Computed values

According to r2SCAN+U shifted to the HSE06 gap, tetragonal FeCrTeO6 [P42nm, No. 102] has an onset of direct absorption at 1 per μm of 3.07 eV, a theoretical onset above band gap of 0.23 eV, an onset of direct absorption at 10 per μm of 3.56 eV, a direct absorption at 589 nm of 0.00 per μm and an efficiency of an ideal solar cell 0.5 μm thick by direct absorption of 3.9 %.
At the r2SCAN level, monoclinic Y2Ir2Si2C [C2/m, No. 12] shows an interband ε2 (3 eV) of 13 and an interband ε2 (5 eV) of 9.2.
According to r2SCAN, Ti4SnC2As [P-6m2] has a field gradient Vzz (Sn) of -31.0 ×10²¹ V/m², a field gradient's asymmetry (Sn) of 0.00, a field gradient Vzz (C) of 0.15 ×10²¹ V/m², a field gradient's asymmetry (C) of 0.00, a field gradient Vzz (As) of -9.33 ×10²¹ V/m² and a field gradient's asymmetry (As) of 0.00.
According to r2SCAN, PtAuZn [P2/m] has a reflectance (450 nm) of 55 %, a reflectance (550 nm) of 60 %, a reflectance (633 nm) of 64 % and a reflectance (650 nm) of 65 %.
According to r2SCAN+rVV10, monoclinic Ba4BiSbAt2 [P2/m, No. 10] has a volume of 47.0 Å³/atom.
According to HSE06, trigonal rubidium strontium cadmium bromide Rb3SrCd2Br9 [P-3m1, No. 164] has a theoretical band gap of 3.42 eV.
At the r2SCAN level, La6Ag2AuC [P21/c] shows a formation energy of -0.30 eV/atom.
At the r2SCAN+rVV10 level, triclinic C17H12ClNO2 [P-1, No. 2] shows an electron mass (at 7° from [1−10]) of 3.2 m_e, an electron mass (at 20° from [111]) of 16 m_e and an electron mass (at 5° from [10−1]) of 28 m_e.